Crystal, Space group, System, Theory, Remark, Result
"layered hexagonal ZnO, held flat, with La substituted on 8.33% of cation sites and 4.17% of cation sites left vacant for charge compensation", -, "stress-free, one quasi-random Zn42La4O48 cell", r2SCAN meta-GGA, not checked against measurements, energy relative to the wurtzite-type (B4) structure 123.3 meV per formula unit
amorphous Ga-Zn oxide (Ga:Zn = 1:5), -, "Zn atom (bonded to 3 O; 3.62 Å from the defect) at an O vacancy (charge +2; the missing O was bonded to 4 Zn; nearest metals Zn at 1.6 Å, Zn at 1.9 Å, Zn at 2.2 Å, Zn at 2.5 Å and Zn at 3.1 Å)", r2SCAN meta-GGA, such values missed their lab check; a learned potential made the glass; includes a lasting rearrangement of the glass, ⁶⁷Zn C_Q 54.2 MHz; asymmetry parameter η of the electric field gradient tensor 0.14
bare Rh(111), -, "ordered monolayer of the sulfonic acid C8H18O3S (R-SO3H → RSO3* + ½ H2, R = octyl), 4.6 molecules per nm², 2 per cell", r2SCAN+rVV10 on rev-vdW-DF2 geometries, not checked against measurements, reaction energy per molecule relative to the uncoated surface and gas-phase molecules (negative = favorable) -2.05 eV; work function of the unfunctionalized surface 5.25 eV
ZrO2/SiO2 gate stack on Si(001), -, Si atom (bonded to 1 O at 1.70 Å and 2 Si at 2.42 to 2.43 Å; 0.0 Å from the defect's centre; 0.1 Å into the Si from the Si/SiO2 interface at the channel's lower face) at a Si dangling bond (backed by two Si and one O) (charge -1; 0.1 Å into the Si from the Si/SiO2 interface at the channel's lower face) in a stack, HSE06 ΔSCF, atoms' shifts narrowly missed their lab check; one small model of the interface; the frozen core made Si's shifts 12% too large in test molecules, XPS binding-energy shift of Si 2p from the same atom's defect-free value -1.63 eV
*CHCHCC → *CCHCC + *H on the Al/Ru-terminated RuAl(110) facet, -, -, harmonic transition-state theory on r2SCAN+rVV10//rev-vdW-DF2, the same calculation in rev-vdW-DF2 missed its lab check on barriers; the slab's lower magnetic state isn't used, "log10 of the forward rate constant in s⁻¹ at 200 °C 7.0; log10 of the forward rate constant in s⁻¹ at 300 °C 8.1; log10 of the forward rate constant in s⁻¹ at 400 °C 8.8; log10 of the reverse rate constant in s⁻¹ at 300 °C, per site at unit coverages 6.5"
"cubic rocksalt (B1) ZnO with sodium and gallium substituting 16.7% and 16.7% of the cations, respectively", -, "stress-free, one quasi-random Zn32Na8Ga8O48 cell", r2SCAN meta-GGA, the same calculation in r2SCAN+rVV10 missed its lab check, energy relative to the wurtzite-type (B4) structure 64.6 meV per formula unit
"oxidation by H2O2 in water of the Si-C bond of SiF3-CH2SiH3, a molecular model of SiC or SiCO", -, "3 further explicit waters, etchant at 1 mol/L, multistep oxidation", DLPNO-CCSD(T)/CBS//B3LYP-D4 plus ωB97M-V/SMD solvation, "this method missed its lab check; in ωB97M-V/SMD it lies below a neighboring minimum, so is no barrier from that side", "ΔG‡(TS1) vs. separated reactants (Si–O formation + H transfer, 25 °C) 58.0 kJ mol⁻¹"
hydrogen interstitial (H_i) in amorphous Ga-Zn oxide with Ga:Zn = 2:1, -, mean over sites, HSE06 (relaxed in HSE06) + transition-state theory with r2SCAN prefactors, a learned potential made the glass; not checked against measurements, "log₁₀ Γ (Γ in s⁻¹), minimum-barrier H hop between metal sites, charge -1, T = 100 °C 1.9"
SiH2I on the Si-terminated (110) surface of Mo3Si precovered with 5.9 I/nm², -, 1.35 nm² cell, rev-vdW-DF2, -, q_ads (Bader) -0.16 e; work-function difference between the surface with and without the adsorbate 0.17 eV; highest harmonic vibrational frequency of the adsorbate 2156 1/cm
Ni(iPr-dad)2 adsorbed on Ni/Si-terminated NiSi(010) (axes b < a < c), -, "iPr-dad: 1,4-diisopropyl-1,4-diazabutadiene", optB88-vdW//rev-vdW-DF2, the same calculation in rev-vdW-DF2 missed its lab check on binding energies, "ΔG_ads (harmonic approximation, 200 °C, 10 Pa) -1.72 eV; ΔG_ads (harmonic approximation, 300 °C, 10 Pa) -1.37 eV; ΔG_ads (harmonic approximation, 400 °C, 10 Pa) -1.03 eV"
amorphous In-Zn-O with In:Zn = 5:1, -, "O atom (bonded to 2 In and 3 Zn at 1.97 to 2.61 Å), defect-free, quenched sample 5", r2SCAN meta-GGA, such values missed their lab check; a learned potential made the glass, C_Q(¹⁷O) 1.26 MHz; asymmetry parameter η of the electric field gradient tensor 0.64
c-In2O3, -, "fluorine-zirconium pair (F_i–Zr_In), charge +1, spin 1/2, on the In site with 6 O at a mean 2.19 Å, about C1 symmetry, nucleus: Zr with 6 O at 2.08 to 2.19 Å and 1 F at 2.09 Å, part of the defect, 2.14 Å from the atom with the most spin", PBEsol on HSE06 geometries, "a lower, rearranged state exists; the isotropic part is numerically unsure by about 3 MHz; the isotropic part lacks core polarization", a_iso(⁹¹Zr) 8.14 MHz
a Si dangling bond (backed by three O) with added H near the interface of SiO2 on Si(001) under 1.5% biaxial tension, -, 3.6 Å into the amorphous SiO2 from interface 2, HISS, one site in one model; a lower structure may be missing; the same calculation in HSE06 missed its lab check, "binding energy of H relative to a free H atom (positive if bound), charge state 0 before and after binding 4.29 eV; binding energy relative to an isolated H atom with the Fermi level at the Si valence band maximum (positive = bound) 4.12 eV; dissociation energy to release a free H atom with the Fermi level at midgap of Si (positive if bound) 4.29 eV; binding energy referenced to a single H atom in vacuum (n-type limit with E_F at the Si CBM, positive for exothermic binding) 4.29 eV"
amorphous In-Ga oxide (In:Ga = 1:5), -, "O atom (bonded to 1 In and 2 Ga; 2.38 Å from the defect) at an O vacancy holding one H (charge -1; as H on metal; the missing O was bonded to 3 Ga; nearest metals Ga at 1.6 Å, Ga at 1.8 Å, Ga at 2.5 Å, Ga at 3.4 Å and Ga at 3.6 Å)", r2SCAN meta-GGA, "not checked against measurements; a learned potential made the glass; metals trap two of the electrons, and in HSE06 such forms are almost never as stable as charge +1; without the cell's charged background, about 0.2 eV higher per unit of positive charge; with the core hole its sign may differ", "initial-state contribution to the O 1s binding energy shift from the average over O atoms in the defect-free film -0.04 eV; ΔE_B(O 1s, initial state) with respect to the same site in the defect-free cell 0.01 eV"
amorphous phase of In-Ga-Zn-O with 2:3:1 cation stoichiometry, -, "Ga atom (bonded to 4 O; 3.27 Å from the defect) at an O vacancy (charge +2; the missing O was bonded to 2 In and 2 Ga; nearest metals Ga at 2.1 Å, In at 2.3 Å, Ga at 2.4 Å, In at 2.7 Å and Ga at 3.3 Å)", LAK on r2SCAN geometries, "such values missed their lab check; a learned potential made the glass; the sign means little, as η is near 1", nuclear quadrupole coupling constant C_Q of ⁷¹Ga 18.1 MHz
amorphous In-Zn-O with In:Zn = 1:5, -, "O atom (bonded to 4 Zn; 3.15 Å from the defect) at an O vacancy (charge 0; the missing O was bonded to 4 Zn; nearest metals Zn at 1.7 Å, Zn at 1.8 Å, Zn at 1.9 Å, Zn at 2.1 Å and Zn at 3.2 Å)", r2SCAN meta-GGA, such values missed their lab check; a learned potential made the glass; it may ionize in a larger cell, C_Q(¹⁷O) -3.05 MHz; asymmetry parameter η of the electric field gradient tensor 0.76
zircon-type ZrSiO4, -, "phosphorus dopant on a silicon site, net spin 1 μB at charge 0 and 0 μB at charge -1, in a metastable form at charge 0", DD-r2SCAN, one charge is never the lowest (negative U); it has rearranged away from the named sites, (0/-) acceptor level above the valence band 5.42 eV; (0/-) acceptor level below the conduction band 2.26 eV
alpha-Al2O3, -, "interstitial tantalum atom, charge +1, spin 1, about S6 symmetry, nucleus: Al with 6 O at 1.82 to 2.01 Å, 2.87 Å from the atom with the most spin, mean of 6 alike", r2SCAN on HSE06 geometries, "the sign means little, as η is near 1", ²⁷Al nuclear quadrupole coupling constant (NQCC) 3.13 MHz
bilayer of H-WSTe (Te-W-S from the bottom) on H-WSTe (S-W-Te from the bottom) sliding from AbA BcB to AbA CaC stacking, -, "sites lettered from the bottom, anions in capitals", r2SCAN+rVV10, not checked against measurements, shear DW energy (FK model) 0.826 eV/nm; formation energy of a tensile domain wall within the FK model 1.285 eV/nm; Frenkel–Kontorova width of a tensile-type domain wall 7.61 nm
monoclinic InGaZnO4, P2/m, "hydrogen-vacancy pair (H_i–Va_In), with its cations ordered, on the In site with 6 O neighbours at a mean 2.19 Å, net spin 2 μB at charge +2 and 1 μB at charge +1", HISS, "the same atoms are lower as another defect; one vibration describes it poorly; such barriers missed their lab check, and real ones can be far lower", "classical hole trapping barrier from configuration-coordinate potential energy curves, defect charge +1 before capture 0.12 eV"
anatase TiO2, -, "cobalt dopant on a titanium site, net spin 3 μB at charge +2 and 2 μB at charge +1, in a metastable form at charge +2", HISS + one-dimensional multiphonon theory with HSE06 coupling, "the same atoms are lower as another defect; the host also self-traps holes; such values missed their lab check badly, and real capture can be far faster", "direct NMP hole capture cross section, 300 K, charge state +1 1.1e-15 cm²"
zinc-blende SiGe, F-43m, "interstitial Mn, an ordered alloy, charge +1, spin 2, about C3v symmetry, nucleus: Mn with 4 Si at 2.40 to 2.52 Å and 6 Ge at 2.81 to 2.83 Å, part of the defect and with the most spin", r2SCAN on HSE06 geometries, "transition-metal guests' couplings missed their lab check; the orbital term is left out, and may be large", ⁵⁵Mn isotropic hyperfine coupling constant -59.4 MHz; dipolar part T of the ⁵⁵Mn hyperfine interaction (A∥ = a_iso + 2T) -14.8 MHz
cubic SiC, F-43m, "carbon interstitial at the Si-core 90-degree Shockley partial, Burgers vector 1/6⟨112⟩, line along ⟨110⟩, glide plane (111), core structure: glide set, with the double-period reconstruction, one defect per 12.3 Å of line", HSE06 on r2SCAN geometries, the same calculation in r2SCAN missed its lab check in Si, "segregation energy to the dislocation with E_F at VBM + 0.64 eV, sign chosen so that positive means attraction 3.73 eV; segregation energy to the dislocation with E_F at VBM + 2.23 eV, sign chosen so that positive means attraction 4.40 eV"
"freestanding HfO2 membrane with (111) faces and 5 cation layers, derived from the polar oIII polymorph (Pca2_1)", -, "polar axis c, with 1 × (3 O replaced by 2 N) on each face per 45 Å² cell", r2SCAN+rVV10, the same calculation in HSE06 missed its lab check; the k-mesh can miss a band edge, ionisation potential from the bulk valence band maximum at the positively polarised face 5.86 eV